{"compound": "free-standing (001) slab of antipolar orthorhombic (Pbca) Hf0.5Zr0.5O2 with 5 cation layers", "system": "10.0 x 5.2 x 5.1 Å reference cell for hkl, interleaved Hf and Zr planes, uncovered surfaces", "method": "r2SCAN+rVV10", "remark": "not checked against measurements; it may have no barrier to the lower form; only metastable", "surface energy (mean of both faces) [J/m2]": 2.1, "energy relative to the bulk monoclinic (P21/c) phase [meV per cation]": 721.0, "energy above the lowest structure found for this film [meV per cation]": 75, "magnitude of the difference between its faces' vacuum levels [eV]": 0.00}
{"compound": "freestanding (010)-oriented brookite (Pbca) TiO2 film 6 cation layers thick", "system": "indexing cell 9.2 Å × 5.4 Å × 5.1 Å, H2O uptake of 2 per 47 Å² per side", "method": "LDA on r2SCAN+rVV10 geometries", "remark": "the same calculation in r2SCAN+rVV10 missed its lab check", "surface energy (mean of both faces, relative to the crystal and free H2O at 0 K) [J/m2]": 0.1, "energy change from the bare film (per H2O taken up, negative if favorable) [eV]": -1.607}